First-principles data

Formula & Space group & Case & expt. & Method & Remark & Result \\
\hline
rhombohedral BaTiO3 & - & substitutional Cr impurity at the Ti site, 11.1% Cr & - & HSE & - & total spin moment per cell 2 Bohr magnetons; largest atomic spin magnetic moment 2.002 Bohr magnetons \\
Mg4SnSiO8 & P3m1, no. 156 & neutral missing Mg atom (site 2 of 2), 42-atom cell & - & GW (G0W0 from r2SCAN) & - & calculated largest energy gap near the Fermi level 3.230 eV; calculated energy gap between occupied and unoccupied states 0.992 eV \\
Na5PuO6 & C2/m, no. 12 & neutral antisite Pu on the Na sublattice (site 2 of 3), 36-atom cell & - & DD-r2SCANH & - & calculated largest energy gap near the Fermi level 3.680 eV; calculated energy gap between occupied and unoccupied states 3.680 eV; total spin moment per cell 10 Bohr magnetons; largest atomic spin magnetic moment 2.911 Bohr magnetons \\
SrCuAs (11-20) & P-6m2, no. 187 & 10.4 Å film & - & vdW-DF2 & - & WF 3.73 eV \\
BaTiPt & P4/nmm & Ag substituting for Pt, 1 in 8 & - & r²SCAN & - & substitutional energy 2.62 eV \\
alpha-MnS & - & - & ordered moment 5 μB (α, for Mn, 4.2 K) & DFT-LDA & - & near-Fermi-level density of states (DOS, window half-width ≈ 0.4 eV) 0.757 states/eV per atom; spin polarisation in the vicinity of the Fermi level -30.23 %; largest atomic spin magnetic moment 3.495 Bohr magnetons \\
Ge6Si3C & I-4m2, no. 119 & substitutional Sn impurity at the C site, 1 in 5 & - & GAM & - & near-Fermi-level density of states (DOS, window half-width ≈ 0.4 eV) 0.039 states/eV per atom \\
CaTlI3 & - & substitutional Hg impurity at the Tl site in a sheet, 1 in 6 & - & DFT-LDA & doubtful: it includes the strain energy of another functional's geometry & substitutional energy 1.83 eV \\
Cs2UBr6 (111) & Fm-3m, no. 225 & 19.1 Å film & - & GGA-PBEsol & - & average nearest-neighbor distance 2.986 Å; geometric slab thickness excluding atomic radii 15.88 Å; smallest interatomic separation 2.741 Å \\
Hf4RuZn3 (110) & P4/mmm, no. 123 & 9.2 Å film & - & HSE & doubtful: it includes the strain energy of another functional's geometry & surface energy per unit area 1.94 J m⁻² \\
RbCaSb & - & (100) film, about 11 Å thick, with Mg for the outermost Ca & - & HSE & - & ionization potential 4.06 eV \\
HgZnC4N4S4 & P1, no. 1 & substitutional Te impurity at the S site, 1 in 8 & - & DD-RSH-CAM & - & calculated largest energy gap near the Fermi level 4.541 eV; calculated energy gap between occupied and unoccupied states 4.541 eV \\